Calculated properties

| Formula | Space group | System | Theory | Remark | Defect formation energy [eV] |
|---|---|---|---|---|---|
| InPd₂Th₂ | P4/mbm, No. 127 | Th_Pd×, 30-atom cell, from the pure elements | PBEsol | - | 3.73 |
| Pd₂Sc₅As | Fmmm, No. 69 | V_Pd×, 32-atom cell, from the pure elements | PBEsol | - | 2.44 |
| PdTa₂Se₆ | C2/m, No. 12 | V_Ta×, 27-atom cell, from the pure elements | r²SCAN+rVV10 | - | 5.58 |
| NiAuAgIn2 | P3m1 | neutral In vacancy (next to 3 Ag, 3 Au, 3 In and 2 Ni), 30-atom cell, from the pure elements | PET-MAD-S 1.6 (machine-learned potential) | - | 1.13 |
| K3Cu3As2 | R-3m | neutral K vacancy (18-fold site), 32-atom cell, from the pure elements | LDA | doubtful: it includes the strain energy of another functional's geometry | 1.69 |
| Al₃BP₂As₂ | R3m, No. 160 | V_B×, 32-atom cell, from the pure elements | GAM | doubtful: it includes the strain energy of another functional's geometry | 0.40 |
| PdNi3N | Cm | neutral N vacancy (4-fold site), 30-atom cell, from the pure elements | optPBE-vdW | doubtful: it includes the strain energy of another functional's geometry | -0.18 |
| TlAsTe₂ | R3m, No. 160 | Cuᵢ×, 28-atom cell, from the pure elements | PBEsol | - | 0.68 |
| Mn2FeGa | Fm-3m | neutral Mn vacancy, 32-atom cell, from the pure elements | optB86b-vdW | doubtful: it includes the strain energy of another functional's geometry | 0.90 |
| Hg₁₀SSeTe₈ | P1, No. 1 | V_Te× (site 3 of 8), 40-atom cell, from the pure elements | HSE06 | doubtful: it includes the strain energy of another functional's geometry | 1.49 |
| AlAu₂Y₃Mg₃ | P6̄2m, No. 189 | Al_Au×, 27-atom cell, from the pure elements | r2SCAN | - | 1.19 |
| Rh₂Ru | P3̄m1, No. 164 | Hᵢ×, 27-atom cell, Ru-rich | r2SCAN | - | 0.21 |
| Sc₄SiSe₃ | I4/mmm, No. 139 | Si_Se× (site 2 of 2), 32-atom cell, from the pure elements | WC | doubtful: it includes the strain energy of another functional's geometry | 1.88 |
| Nb4InSiC2 | P-6m2 | neutral Nb interstitial, 32-atom cell, from the pure elements | SevenNet-l3i5 (machine-learned potential) | - | 1.72 |
| AlGaZn₃N₄ | Cc, No. 9 | V_Ga×, 36-atom cell, from the pure elements | r2SCAN | - | 6.31 |
| Pt2Cu2Al | R-3m | neutral Cu vacancy, 35-atom cell, from the pure elements | r2SCAN | - | 1.12 |
| CuBaK₂N₆O₁₂ | Fmmm, No. 69 | V_K×, 44-atom cell, from the pure elements | r2SCAN | - | 3.57 |
| Rh₃Sc₂Y | P4/mmm, No. 123 | Rh_Y×, 24-atom cell, from the pure elements | SevenNet-l3i5 (machine-learned potential) | - | 1.47 |
| Bi₃Ga₃Zr₁₀ | P6̄2m, No. 189 | Bi_Zr× (next to 3 Bi, 2 Ga and 10 Zr), 32-atom cell, from the pure elements | PET-MAD-S 1.6 (machine-learned potential) | - | 2.08 |
| AlWBa₂O₆ | I4/mmm, No. 139 | V_Ba×, 30-atom cell, from the pure elements | PBEsol | - | 2.97 |
| Pb₃ZnLa₅ | P6₃/mcm, No. 193 | Pb_Zn×, 36-atom cell, from the pure elements | PBEsol | - | -0.68 |
| Ga3AlAsSb3 | P1 | neutral Sb vacancy (site 2 of 3), 32-atom cell, from the pure elements | r2SCAN | - | 3.25 |
| CuRhScSi₂ | I4̄m2, No. 119 | Si_Cu×, 25-atom cell, from the pure elements | PBEsol | - | 0.09 |
| AlIn₇PAs₇ | Pmm2, No. 25 | In_As× (site 7 of 7), 32-atom cell, from the pure elements | r2SCAN | doubtful: it includes the strain energy of another functional's geometry | 2.36 |
| AlRuSr₂O₆ | Fm3̄m, No. 225 | V_Sr×, 40-atom cell, from the pure elements | MACE-MPA-0 (machine-learned potential) | not the ground state | 6.68 |
| Zn₂HgSSe₂ | I4̄m2, No. 119 | Hg_Se×, 30-atom cell, from the pure elements | PET-OMat-S+D3(BJ) (machine-learned potential) | - | 2.18 |
| Al₂Au₄ScMg | R3̄m, No. 166 | Au_Al×, 32-atom cell, from the pure elements | HSE06 | doubtful: it includes the strain energy of another functional's geometry | 0.20 |
| Al₅In₃P₆Sb₂ | Cm, No. 8 | Cuᵢ×, 48-atom cell, from the pure elements | r²SCAN+SOC | doubtful: it includes the strain energy of another functional's geometry | 1.55 |
| PdKRbBr₄ | Pmmm, No. 47 | V_Pd×, 28-atom cell, from the pure elements | r2SCAN | - | 2.92 |
| RhSrO₆I | P312, No. 149 | Rhᵢ×, 27-atom cell, from the pure elements | HSE06 | doubtful: it includes the strain energy of another functional's geometry | 3.96 |
| Sc₃Y₅Sb₈ | R3̄m, No. 166 | Sc_Y× (site 1 of 3), 32-atom cell, from the pure elements | r²SCAN+D3(BJ)+SOC | doubtful: it includes the strain energy of another functional's geometry | 0.54 |
| MnSrAsO₆ | P312, No. 149 | V_O×, 27-atom cell, from the pure elements | AM05 | doubtful: it includes the strain energy of another functional's geometry | 0.95 |